Q: What does r2SCAN+D3(BJ)-ATM give for VBi₂SbO₈ in #82 (at 5 GPa)?
A: The average high-frequency dielectric constant is 5.976, the direction-averaged n(0) is 2.445 and the birefringence Δn (ne − no) is -0.096.

Task: estimate the DFT-PBEsol result for CsKNaAu3Bi2 in R3m.
Answer: reciprocal of the direction-averaged inverse hole effective mass 0.111 m0, G_VRH 10.84 GPa, Hill Young's modulus EH 27.84 GPa, Γ-point frequency of the computational cell's topmost phonon branch 163.5 cm-1, energy relative to the composition-weighted average of CsNa₂Au₃Bi₂ and CsK₂Au₃Bi₂ in their R3̄m forms 9.141 meV atom⁻¹ and isotropic Poisson ratio (VRH) 0.284

Q: What does DFT-r2SCAN give for Ga₂Fr₂As₂O in #12?
A: The calculated lowest direct band-gap energy E_dir is 1.227 eV.

Task: estimate the HSE12 result for MgBaS₂O₈ in #148.
Answer: calculated lowest direct band-gap energy E_dir 8.787 eV